## CH$_3$CHOH on Cp-precovered Ru(0001) (1.9 Cp/nm²), surface cell area 1.59 nm²
optB88-vdW//rev-vdW-DF2 results
remark: the same calculation in rev-vdW-DF2 missed its lab check on clean surfaces; the clean surface's cell may differ in width
change in adsorption energy relative to the clean surface (positive = weaker binding): 0.14 eV

## bare low-quartz SiO$_2$(0001), reconstructed with surface siloxane bridges, plus 3.5 added HCl per nm², recoil ejection of OH from the surface, outward momentum normal to the surface imparted to the entire OH moiety, attached via 1 O–Si bond with its O lying 0.72 Å beneath the topmost atom, 1.44 nm² simulation cell, 0 K
r²SCAN+rVV10 on r²SCAN geometries results
remark: not checked against measurements
energy cost of removing a neutral OH group with both fragment and surface held rigid: 6.00 eV

## CH$_4$ adsorbed on GaAs(100)-(2×2), ending in As dimers with one H each, intact molecule, surface coverage 0.78 nm^-2
rev-vdW-DF2//r²SCAN+rVV10 results
remark: not checked against measurements
adsorbate binding energy E$_b$ (more negative = stronger binding): -0.14 eV

## Al$_3$Ni$_2$ (space group #164), vacancy-mediated migration of Y, Ni sublattice, paired with V_Ni, rich limits at the elemental references or the onset of spontaneous vacancy formation, other compounds not considered
r²SCAN results
remark: this method missed its lab check; diffusion in real samples may be far faster
Q with thermal equilibrium vacancies (Ni-rich limit): 3.72 eV
Q with thermal equilibrium vacancies (Al-rich limit): 2.13 eV